Relaxed structures from a DFT study of the aqueous cleavage of the Ge-Si bond of Ge(OH)2-Si on an edge of a ten-atom cage cut from silicon and capped with H, as on a (100) face, with Si elsewhere (a cluster model of SiGe) by HF2⁻; 3 further explicit waters

They can include metastable forms and fragments. Learned potentials proposed many of the starting structures.

The reactants' complex (2 F, 1 Ge, 23 H, 5 O and 9 Si atoms, charge -1, singlet), relaxed in B3LYP-D4 in a continuum of water:
40
pbc="F F F"
O 0.591 -2.133 0.511
Ge 0.365 -0.321 0.49
O 1.654 0.358 1.598
Si -1.825 0.264 1.294
Si -1.948 2.606 1.23
Si -1.524 3.37 -0.952
Si -3.105 2.431 -2.412
Si -2.92 0.091 -2.388
Si -3.347 -0.691 -0.214
Si -0.771 -0.517 -3.119
Si 0.855 0.444 -1.727
Si 0.633 2.779 -1.674
F 1.224 -0.861 3.996
F 0.701 -2.907 3.094
O 4.152 -0.211 0.659
O 3.13 -4.008 2.43
O 3.226 -2.745 -0.104
H 0.546 -2.479 1.436
H 1.536 0.018 2.516
H -2.009 -0.263 2.675
H -3.307 3.051 1.645
H -0.959 3.186 2.179
H -1.646 4.856 -0.974
H -4.476 2.831 -1.993
H -2.877 2.938 -3.794
H -3.926 -0.499 -3.318
H -4.737 -0.322 0.172
H -3.23 -2.174 -0.167
H -0.575 -0.037 -4.514
H -0.621 -1.998 -3.11
H 2.231 0.024 -2.108
H 1.659 3.357 -0.764
H 0.858 3.328 -3.039
H 0.97 -1.834 3.593
H 4.766 -0.254 1.407
H 3.278 0.036 1.058
H 3.257 -3.61 1.54
H 2.259 -3.657 2.716
H 3.647 -1.884 0.118
H 2.265 -2.563 0.015

The products' complex (2 F, 1 Ge, 23 H, 5 O and 9 Si atoms, charge -1, singlet), relaxed in B3LYP-D4 in a continuum of water:
40
pbc="F F F"
O -0.644 2.244 0.684
Ge -0.572 0.865 1.805
O 1.018 0.076 1.85
Si -2.37 -0.68 1.56
Si -1.401 -2.81 1.37
Si -0.521 -3.252 -0.76
Si -2.18 -2.825 -2.362
Si -2.698 -0.538 -2.35
Si -3.65 0.018 -0.278
Si -0.809 0.698 -3
Si 1.236 0.133 -1.983
Si 1.454 -2.121 -1.346
F -0.648 1.685 3.43
F 3.017 1.731 1.848
O 4.611 0.571 0.1
O 1.977 2.636 4.148
O 1.713 3.569 0.549
H 1.461 1.009 -0.814
H 1.792 0.708 1.83
H -3.143 -0.556 2.825
H -2.484 -3.8 1.623
H -0.374 -2.965 2.434
H -0.2 -4.711 -0.774
H -1.688 -3.219 -3.712
H -3.399 -3.627 -2.061
H -3.756 -0.273 -3.37
H -4.961 -0.683 -0.18
H -3.896 1.48 -0.163
H -1.063 2.154 -2.822
H -0.666 0.449 -4.463
H 2.316 0.422 -2.97
H 1.99 -2.865 -2.523
H 2.457 -2.238 -0.253
H 2.27 2.907 1.045
H 4.414 0.986 -0.752
H 4.01 1.025 0.746
H 2.423 2.317 3.328
H 1.052 2.36 4.025
H 1.703 4.36 1.107
H 0.208 2.758 0.63

An intermediate (2 F, 1 Ge, 23 H, 5 O and 9 Si atoms, charge -1, singlet), relaxed in B3LYP-D4 in a continuum of water:
40
pbc="F F F"
O -2.325 -0.772 0.447
Ge -1.134 0.664 -0.053
O -2.507 1.473 -0.998
Si -0.578 1.469 2.134
Si -0.41 -0.449 3.476
Si 1.157 -1.937 2.55
Si 3.229 -0.833 2.48
Si 3.086 1.049 1.082
Si 1.513 2.518 2.021
Si 2.55 0.296 -1.077
Si 0.479 -0.797 -1.061
Si 0.644 -2.652 0.369
F -0.039 2.27 -0.861
F -1.437 0.28 -4.632
O -3.175 -0.095 -3.05
O 0.006 2.425 -3.521
O -3.06 -2.343 -1.563
H -3.103 -0.453 0.928
H -2.154 2.304 -1.357
H -1.629 2.39 2.657
H 0.066 -0.09 4.843
H -1.736 -1.108 3.626
H 1.272 -3.132 3.438
H 4.279 -1.762 1.973
H 3.624 -0.416 3.855
H 4.42 1.721 1.047
H 1.447 3.8 1.271
H 1.984 2.839 3.401
H 3.612 -0.68 -1.467
H 2.597 1.406 -2.063
H 0.074 -1.222 -2.429
H 1.752 -3.548 -0.074
H -0.607 -3.457 0.36
H -2.205 0.083 -3.934
H -3.121 -0.994 -2.627
H -2.976 0.534 -2.297
H -0.483 1.651 -3.861
H -0.008 2.335 -2.537
H -2.329 -2.957 -1.728
H -2.779 -1.806 -0.764

An intermediate (2 F, 1 Ge, 23 H, 5 O and 9 Si atoms, charge -1, singlet), relaxed in B3LYP-D4 in a continuum of water:
40
pbc="F F F"
O -0.304 2.488 0.992
Ge -0.843 1.185 2.114
O 0.555 0.669 3.116
Si -2.17 -0.626 1.291
Si -0.834 -2.56 1.153
Si -0.147 -3.081 -1.025
Si -2.051 -2.983 -2.391
Si -2.662 -0.737 -2.669
Si -3.369 0.119 -0.598
Si -0.817 0.512 -3.413
Si 0.649 0.66 -1.582
Si 1.481 -1.536 -1.709
F -1.784 2.206 3.252
F 2.072 2.762 3.962
O 3.609 1.853 0.363
O 2.795 -0.326 1.8
O 2.06 3.565 1.734
H -0.044 2.028 0.137
H 1.056 1.425 3.506
H -3.129 -0.801 2.421
H -1.684 -3.655 1.701
H 0.322 -2.388 2.074
H 0.366 -4.484 -0.986
H -1.745 -3.578 -3.724
H -3.165 -3.778 -1.798
H -3.847 -0.659 -3.577
H -4.778 -0.291 -0.335
H -3.335 1.608 -0.59
H -1.363 1.847 -3.812
H -0.352 -0.115 -4.694
H 1.839 1.341 -2.251
H 1.99 -2.014 -3.035
H 2.629 -1.76 -0.77
H 2.102 3.152 2.959
H 3.205 1.777 -0.518
H 3.336 1.026 0.839
H 2.563 -1.052 1.2
H 1.946 -0.057 2.224
H 1.159 3.27 1.429
H 2.687 2.99 1.208
